First-principles data

Compound & Symmetry & Case & Functional & Remark & Result & measured \\
\hline
YVO$_4$ & I4$_1$/amd & Nb at the Y position, 1 in 6 & HLE17 & - & calculated widest band gap in the vicinity of the Fermi level 2.553 eV; calculated E$_{gap}$ (HOMO-LUMO) 0.127 eV & undoped YVO4 (I41/amd): optical gap = 4.0 eV (approximate absorption edge) \\
HfZr$_3$Sn$_2$N$_2$ & P3m1 & neutral N vacancy (next to 3 Hf and 3 Zr), 32-atom cell, from the pure elements & DFT-PBEsol & doubtful & defect formation energy 3.85 eV & - \\
Sr$_2$TaNb$_4$CO$_8$ & Imma & close pair & DFT-PBEsol & - & mean density of states in a window of roughly ±0.4 eV centred on E$_F$ 0.251 states/eV per atom & - \\
Rh5PtAl6 & C2/m & Ge substituting for Al (next to 6 Al, 2 Pt and 6 Rh), 1 in 18 & DFT-PBEsol & - & mean density of states in a window of roughly ±0.4 eV centred on E$_F$ 0.312 states/eV per atom & - \\
CsNiBr$_3$ & P6$_3$/mmc & (11-20) slab, 11.1 Å film & DFT-r2SCAN & - & net magnetization 0.40 μB per atom & - \\
Ta$_4$Co$_3$Ir$_3$Al$_6$ & Fmm2 & - & SOGGA & doubtful: it includes the strain energy of another functional's geometry & ΔH$_f$ -0.32 eV/atom & - \\
NbTeSe & Cm & - & HSE06+D3(BJ) & doubtful: this method may have relaxed the cell to another structure than the given one & mean density of states in a window of roughly ±0.4 eV centred on E$_F$ 0.423 states/eV per atom; enthalpy of mixing ΔH$_{mix}$ from the R3m end members NbSe$_2$ and NbTe$_2$ 9.878 meV per atom & - \\
CoCl$_3$ & R-3 & freestanding sheet, 1 layer & HSE12s & - & calculated direct gap E$_g$,dir 3.849 eV & - \\
Ta2Sn2S7Se & P3m1 & neutral S-on-Sn antisite (site 2 of 2), 48-atom cell, from the pure elements & DFT (LDA) & doubtful: it includes the strain energy of another functional's geometry & defect formation energy 2.31 eV & - \\
Cu6MnWSe8 & P-4m2 & Bi substituting for Se (next to 3 Cu and 1 Mn), 1 in 16 & DFT-PBEsol & - & calculated E$_{gap}$ (HOMO-LUMO) 0.000 eV & - \\
famatinite-type Cu$_3$SbSe$_4$ & - & - & DFT-r2SCAN & - & mean density of states in a window of roughly ±0.4 eV centred on E$_F$ 0.348 states/eV per atom & - \\
HfCl2Br2 & P2/c & Te substituting for Br, 1 in 12 & rVV10 & - & total magnetization of the cell 1 μB; maximum spin magnetic moment on a single atom 0.470 μB & - \\
Mg3Pd5AuZn3 & Imm2 & - & DFT-PBEsol & - & average volume per atom 14.7 Å³ per atom & - \\
IrP$_2$ & P2$_1$/c & (010) slab, 11.6 Å film & DFT-PBEsol & - & conduction band minimum below the vacuum level 5.10 eV & - \\
Cu2CdSnSSe3 & Cm & As substituting for Se (site 2 of 2), 1 in 12 & SG4 & doubtful: it includes the strain energy of another functional's geometry & substitutional energy 1.12 eV & - \\
KNa2BiBr6 & R3 & neutral Na vacancy (site 2 of 2), 30-atom cell & LC-ωPBE & - & calculated widest band gap in the vicinity of the Fermi level 4.496 eV; calculated E$_{gap}$ (HOMO-LUMO) 3.166 eV; total magnetization of the cell 1 μB; maximum spin magnetic moment on a single atom 0.182 μB & - \\
WFe3Si2 & P4/mmm & - & DFT (LDA) & - & mean density of states in a window of roughly ±0.4 eV centred on E$_F$ 0.614 states/eV per atom & - \\
YCuW2O8 & P2/c & Mn substituting for Cu, 1 in 4 & DFT-r2SCAN & - & total magnetization of the cell 4 μB; maximum spin magnetic moment on a single atom 4.257 μB & - \\
InGaSe$_2$ & Pmma & freestanding sheet, 1 layer & r2SCAN+D3(BJ) & - & ΔH$_f$ -0.60 eV/atom & - \\
SiGe$_5$C$_4$ & Cm & - & PET-OMat-S (machine-learned potential) & - & average volume per atom 13.5 Å³ per atom & - \\
In$_4$Ga$_3$Te$_6$Se & P-1 & - & r2SCAN+D3(BJ)-ATM & - & mean density of states in a window of roughly ±0.4 eV centred on E$_F$ 0.422 states/eV per atom & - \\
HfZr$_3$TiN$_5$ & I4mm & - & r2SCAN+D3(BJ) & - & mean density of states in a window of roughly ±0.4 eV centred on E$_F$ 0.354 states/eV per atom & - \\
Zr$_6$RuTe$_2$ & P31m & Br at the Te position, 1 in 6 & DFT-HSE06 & - & substitutional energy 1.87 eV & - \\
ScAsS & P4/nmm & (100) slab, 5.5 Å film & SCAN+rVV10 & - & WF 5.03 eV & - \\